DFT results

According to r2SCAN+rVV10, Zr2WTc in Fm-3m, no. 225 has a volume of 18.0 Å³/atom. According to PBE (five facets), RhMg (B2) at Mg richness 0.8 has an area fraction of {100} facets of 100 %, an average WF of 3.05 eV and a mean surface stress τ of -0.0738 N/m.